First-principles data

At the r2SCAN+rVV10 on rev-vdW-DF2 geometries level, an ordered monolayer of the carboxylic acid C12H24O3 (R-COOH → RCOO* + ½ H2, R = 11-hydroxyundecyl) on Au(111) (clean surface) (grafting density 4.58 molecules/nm², 1 per simulation cell) (remark: this kind of calculation missed its lab check; such changes were mostly too negative; without the herringbone reconstruction) shows a Φ$_{coated}$ − Φ$_{uncoated}$ of -0.39 eV.
According to r2SCAN+rVV10 on rev-vdW-DF2 geometries, an ordered monolayer of the alcohol C4H10O (R-OH → RO* + ½ H2, R = butyl) on Ag(111) (clean surface) (grafting density 4.63 molecules/nm², 1 per simulation cell) (remark: this kind of calculation missed its lab check; such changes were mostly too negative) has a Φ$_{coated}$ − Φ$_{uncoated}$ of -0.81 eV.
At the rev-vdW-DF2 level, an ordered monolayer of the thiol C12H23F3S (R-SH → RS* + ½ H2, R = 12,12,12-trifluorododecyl) on bare Ta(110) (3.26 molecules per nm², 1 per cell) (remark: this kind of calculation missed its lab check; such changes were mostly too negative) shows a Φ$_{coated}$ − Φ$_{uncoated}$ of -1.31 eV.
At the BEEF-vdW on rev-vdW-DF2 geometries level, an ordered monolayer of the thiol C11H25NS (R-SH → RS* + ½ H2, R = 11-aminoundecyl) on unmodified TiN (100) surface (grafting density 3.2 molecules/nm², 2 per simulation cell) (remark: this kind of calculation missed its lab check; such changes were mostly too negative) shows a Φ$_{coated}$ − Φ$_{uncoated}$ of 0.01 eV.
According to rev-vdW-DF2, an ordered monolayer of the thiol C6HF5S (R-SH → RS* + H*, R = pentafluorophenyl, H* on a surface anion) on clean TiO$_{2}$ anatase (101) (grafting density 2.58 molecules/nm², 1 per simulation cell) (remark: this kind of calculation missed its lab check; such changes were mostly too negative) has a ΔWF upon coating (vacuum-level offset, band bending not included) of 0.35 eV.
At the optB88-vdW on rev-vdW-DF2 geometries level, an ordered monolayer of the amine C8H19N (R-NH2 → RNH2*, R = octyl) on unmodified AlN (10$\bar{1}$0) surface (grafting density 2.59 molecules/nm², 2 per simulation cell) (remark: this kind of calculation missed its lab check; such changes were mostly too negative; protons moved, so the layer isn't quite the equation's product) shows a ΔWF upon coating (vacuum-level offset, band bending not included) of -0.94 eV.
At the r2SCAN+rVV10 on rev-vdW-DF2 geometries level, an ordered monolayer of the phosphonic acid C11H25O4P (R-PO(OH)2 → RPO3H* + ½ H2, R = 11-hydroxyundecyl) on bare Ir(111) (3.93 molecules per nm², 1 per cell) (remark: this kind of calculation missed its lab check; such changes were mostly too negative) shows a Φ$_{coated}$ − Φ$_{uncoated}$ of -1.90 eV.
At the rev-vdW-DF2 level, an ordered monolayer of the amine C8H19N (R-NH2 → RNH2*, R = octyl) on bare CoSi2(111), ending in a Si-Co-Si trilayer (grafting density 5.47 molecules/nm², 2 per simulation cell) (remark: this kind of calculation missed its lab check; such changes were mostly too negative; not every molecule is bonded to the surface) shows a Φ$_{coated}$ − Φ$_{uncoated}$ of -2.66 eV.